Calculations on an O atom (bonded to 1 In, 1 Ga and 1 Zn; 3.92 Å from the defect) at interstitial H (charge -1; as H on metal; nearest metals Ga at 1.6 Å, Zn at 1.8 Å, Ga at 2.9 Å, In at 3.0 Å and Ga at 3.2 Å) in amorphous InGaZnO<sub>4</sub> with HSE06 on r2SCAN geometries (remark: such values missed their lab check; a learned potential made the glass; usually not the lowest form at this charge) yield a ¹⁷O C_Q of 5.92 MHz.